Computed values

[DFT-LDA] hexagonal Sc2N [P6_3mc, hexagonal], (11-20) in-plane biaxial strain of +3.6%: average DOS within approximately ±0.2 eV of the Fermi level = 0.960 states/eV per atom, strain energy = 26.56 meV per atom, average in-plane normal stress (+ tensile, − compressive) = 7.470 GPa
[BEEF-vdW] La2Pd3 [Immm]: average DOS within approximately ±0.2 eV of the Fermi level = 0.857 states/eV per atom
[optB88-vdW] PtCoO2 [R-3m], +3% shear strain between [1-100] and [11-20]: average DOS within approximately ±0.2 eV of the Fermi level = 0.220 states/eV per atom, Fermi velocity averaged over the Fermi surface = 5.125 10⁵ m/s, strain energy = 2.763 meV per atom, shear component of the stress tensor = 2.889 GPa
[HSE06 hybrid DFT] Ta2W2Re [I4mm]: average DOS within approximately ±0.2 eV of the Fermi level = 0.271 states/eV per atom
[r2SCAN meta-GGA] tetragonal Ti3Zn2Ge [P4/mmm, tetragonal]: average DOS within approximately ±0.2 eV of the Fermi level = 0.652 states/eV per atom, DOS spin polarization near EF = 4.04 %, highest spin magnetic moment among all atomic sites = 0.914 μ_B, direction-averaged ωp = 4.154 eV, ħω_p,ab = 4.736 eV, c-axis Drude plasma frequency = 2.630 eV
[HSE06 hybrid DFT] orthorhombic Nb3CN2 [Amm2, orthorhombic]: average DOS within approximately ±0.2 eV of the Fermi level = 0.172 states/eV per atom
[rSCAN] orthorhombic TiZrGe [Pmm2, orthorhombic]: average DOS within approximately ±0.2 eV of the Fermi level = 0.785 states/eV per atom
[LDA (VWN)] YCdSi [P-62m]: average DOS within approximately ±0.2 eV of the Fermi level = 0.774 states/eV per atom
[DFT (PBEsol)] monoclinic SnHg4Se2Te3 [Cm, monoclinic]: average DOS within approximately ±0.2 eV of the Fermi level = 0.223 states/eV per atom, VRH shear modulus G = 9.21 GPa, isotropic Young's modulus in the Voigt–Reuss–Hill (VRH) scheme = 26.02 GPa, Poisson's ratio νH in the Hill approximation = 0.413, longitudinal acoustic velocity (polycrystalline average) = 2.712 km s⁻¹, polycrystalline shear wave velocity = 1.044 km s⁻¹
[HSE06 hybrid DFT] cubic LuRu [Pm-3m, cubic]: average DOS within approximately ±0.2 eV of the Fermi level = 0.475 states/eV per atom, Fermi velocity averaged over the Fermi surface = 8.998 10⁵ m/s
[DFT (PBEsol)] tetragonal Y6AlSn [P4/mmm, tetragonal]: average DOS within approximately ±0.2 eV of the Fermi level = 1.213 states/eV per atom, VRH shear modulus G = 33.23 GPa, isotropic Young's modulus in the Voigt–Reuss–Hill (VRH) scheme = 82.89 GPa, elastic tensor component C11 = 88.22 GPa, elastic tensor component C12 = 38.48 GPa, elastic tensor component C13 = 37.38 GPa
[rev-vdW-DF2] Hf2GeN [P63/mmc], +2.4% biaxial strain in the (0001) plane: average DOS within approximately ±0.2 eV of the Fermi level = 0.402 states/eV per atom, average in-plane normal stress (+ tensile, − compressive) = 4.428 GPa
[optB86b-vdW] orthorhombic NbWB [Cmcm, orthorhombic]: average DOS within approximately ±0.2 eV of the Fermi level = 0.323 states/eV per atom
[r2SCAN meta-GGA] tetragonal YZn2Ga2 [I4/mmm, tetragonal]: average DOS within approximately ±0.2 eV of the Fermi level = 0.240 states/eV per atom
[r2SCAN meta-GGA] MgZr3 [P63/mmc] (remark: doubtful: the average over energy may be far from the value at the Fermi level itself, and can even change the other way): average DOS within approximately ±0.2 eV of the Fermi level = 1.248 states/eV per atom
[DFT (PBEsol)] orthorhombic Nb2BC [Amm2, orthorhombic], keeping the V2BC lattice: average DOS within approximately ±0.2 eV of the Fermi level = 0.299 states/eV per atom, Fermi velocity averaged over the Fermi surface = 7.522 10⁵ m/s
[HSEsol+SOC] trigonal Y3N2 [P-3m1, trigonal]: average DOS within approximately ±0.2 eV of the Fermi level = 0.240 states/eV per atom
[DFT (PBEsol)] HfWRuC [P-6m2]: average DOS within approximately ±0.2 eV of the Fermi level = 0.480 states/eV per atom, VRH shear modulus G = 119.0 GPa, isotropic Young's modulus in the Voigt–Reuss–Hill (VRH) scheme = 310.4 GPa, elastic tensor component C11 = 434.4 GPa, elastic tensor component C12 = 172.0 GPa, elastic tensor component C13 = 165.2 GPa
[optB88-vdW] rhombohedral Ta2Si3C4Ge [R3m, rhombohedral], P = 6 GPa: average DOS within approximately ±0.2 eV of the Fermi level = 0.292 states/eV per atom
[HSE06 hybrid DFT] tetragonal Sc3FeRh2 [P4/mmm, tetragonal]: average DOS within approximately ±0.2 eV of the Fermi level = 0.252 states/eV per atom, DOS spin polarization near EF = 30.93 %, highest spin magnetic moment among all atomic sites = 2.557 μ_B
[DFT (PBEsol)] orthorhombic Al5Ga [Cmmm, orthorhombic], keeping the Al5Si lattice: average DOS within approximately ±0.2 eV of the Fermi level = 0.383 states/eV per atom
[MN15-L] orthorhombic GaAl3N2P2 [Cmm2, orthorhombic]: average DOS within approximately ±0.2 eV of the Fermi level = 0.064 states/eV per atom
[r2SCAN meta-GGA] rhombohedral SrCu4As2 [R-3m, rhombohedral]: average DOS within approximately ±0.2 eV of the Fermi level = 0.202 states/eV per atom
[r2SCAN+SOC] trigonal Nb2TiSiC4 [P3m1, trigonal], uniaxially strained by +0.8% along [11-20]: average DOS within approximately ±0.2 eV of the Fermi level = 0.424 states/eV per atom, strain energy = 0.499 meV per atom, stress along the uniaxial loading direction (positive for tension) = 1.367 GPa
[r2SCAN+rVV10] hexagonal Zr2Al [P-62m, hexagonal]: average DOS within approximately ±0.2 eV of the Fermi level = 0.751 states/eV per atom
[HSE06 hybrid DFT] tetragonal Ca2AgZn [P4/mmm, tetragonal]: average DOS within approximately ±0.2 eV of the Fermi level = 0.635 states/eV per atom
[optB86b-vdW] rhombohedral In3BSbAs3 [R3m, rhombohedral]: average DOS within approximately ±0.2 eV of the Fermi level = 0.034 states/eV per atom
[r2SCAN+SOC] orthorhombic SrCuO2, under biaxial strain of -3% in the (010) plane, other dimensions fixed (remark: doubtful: a missing or small moment may come from starting with too little spin, or none): average DOS within approximately ±0.2 eV of the Fermi level = 0.167 states/eV per atom
[WC+SOC] tetragonal ordered Ta0.5Nb0.5Mo3 [P4/mmm, tetragonal]: average DOS within approximately ±0.2 eV of the Fermi level = 0.493 states/eV per atom
[r2SCAN+SOC] tetragonal SnAuAgIn [P4_2/mmc, tetragonal]: average DOS within approximately ±0.2 eV of the Fermi level = 0.385 states/eV per atom
[r2SCAN+SOC] BaMg2Ge2 [I4/mmm], on the lattice of BaMg2Au2: average DOS within approximately ±0.2 eV of the Fermi level = 0.505 states/eV per atom
[r2SCAN meta-GGA] tetragonal Zn2CdAl2 [I4/mmm, tetragonal], keeping the Zn2InAl2 lattice: average DOS within approximately ±0.2 eV of the Fermi level = 0.390 states/eV per atom, direction-averaged ωp = 8.314 eV, ħω_p,ab = 8.772 eV, c-axis Drude plasma frequency = 7.311 eV, ρ × λ (directional average) = 8.192 10⁻¹⁶ Ω m², ρλ figure of merit for basal-plane transport = 7.761 10⁻¹⁶ Ω m²